reaction dmpd* → CH3C(CH)CHC(CH2)CH3* + H* on Ru(10-15), dmpd: 2,4-dimethylpentadienyl | optB88-vdW//rev-vdW-DF2 (remark: the same calculation in rev-vdW-DF2 missed its lab check) | activation energy from the adsorbed reactant 0.83 eV
dissociation of adsorbed SiH3OC(CH3)(CHC(CH3)(O)) into adsorbed SiH2OC(CH3)(CHC(CH3)(O)) and an adsorbed H atom on the (321) surface of Mo | r²SCAN+rVV10//rev-vdW-DF2 (remark: the same calculation in rev-vdW-DF2 missed its lab check; a lower, chelated state may have been missed; it probably has a faster way to split) | activation energy from the adsorbed reactant 0.22 eV